Calculated properties

a single Ag adatom on Si(111), with one H on each top Si atom / rev-vdW-DF2 (remark: the same calculation in r2SCAN+rVV10 missed its lab check on barriers) / hopping diffusion barrier in the easiest direction 0.078 eV
single W adatom on W(110) under 3% biaxial compressive strain / PBEsol (remark: not checked against measurements) / hopping diffusion barrier in the easiest direction 0.924 eV
a single Mo adatom on Rh(111) under 1.5% of biaxial tension / r2SCAN+rVV10 (remark: not checked against measurements; the slab's magnetism may be an artefact) / hopping diffusion barrier in the easiest direction 0.454 eV
a single Ir adatom on Ir(111) with Mg in a quarter of its top layer / RPBE (remark: not checked against measurements; the added element's arrangement is assumed) / hopping diffusion barrier in the easiest direction 1.275 eV / barrier for exchange with a surface atom 0.955 eV
single Cu adatom on a (1×1) Zn bilayer on Cu(111) / RPBE (remark: not checked against measurements; the adatom is metastable, as it's lower once it enters or rearranges the surface; the added element's arrangement is assumed) / hopping diffusion barrier in the easiest direction 0.039 eV
single Cu adatom on the Mo_0.75Al_0.25 top layer of Mo(110) / RPBE (remark: not checked against measurements; the added element's arrangement is assumed) / hopping diffusion barrier in the easiest direction 0.353 eV
Pd adatom on Pd(1 ML)/Ru(0001), pseudomorphic / PBEsol (remark: not checked against measurements; the added element's arrangement is assumed) / hopping diffusion barrier in the easiest direction 0.092 eV
lone Ru adatom on a coherently strained 2 ML Ru overlayer on Pt(111) / r2SCAN+rVV10 (remark: not checked against measurements; the added element's arrangement is assumed) / hopping diffusion barrier in the easiest direction 0.589 eV
a single Mo adatom on Ta(110) with Zn in a quarter of its top layer / r2SCAN+rVV10 (remark: not checked against measurements; the added element's arrangement is assumed) / hopping diffusion barrier in the easiest direction 1.251 eV / barrier for exchange with a surface atom 1.110 eV
a single Au adatom on Au(111) under 3% of biaxial compression / r2SCAN+rVV10 (remark: not checked against measurements) / hopping diffusion barrier in the easiest direction 0.061 eV
lone Cu ad-atom directly on RuO2(110), with no layer in between / rev-vdW-DF2 (remark: the same calculation in r2SCAN+rVV10 missed its lab check on barriers) / hopping diffusion barrier in the easiest direction 0.285 eV / hopping diffusion barrier in the second easiest direction 0.774 eV
Ni adatom on bare TiN(111), Ti-terminated / rev-vdW-DF2 (remark: the same calculation in r2SCAN+rVV10 missed its lab check on barriers; the program warned about an electronic state) / hopping diffusion barrier in the easiest direction 0.165 eV